crystal; case; theory; remark; ΔBE(Ni 2p3/2) vs. the substrate peak [eV]; initial-state component of the Ni 2p3/2 binding energy shift with respect to the substrate line [eV]; final-state contribution to the Ni 2p3/2 core-level shift relative to the substrate peak [eV]
bare NiSi(010), in the setting Pnma, whose b is the shortest axis; "surface Ni atom (bonded to 4 Si, and to I and Ti of the adsorbate; 0.2 Å above the adsorbate-free surface's top heavy atom) beside intact adsorbed TiI4, coverage 0.89 per nm²"; r2SCAN ΔSCF on r2SCAN+rVV10 geometries; "its lab check passed, but had no case like this; the thin slab distorts; the surface is metastable, as it has a lower form; partly dissociated, with a bond stretched by over 18%; at best metastable, as a reacted form is lower"; -0.63; -0.55; -0.08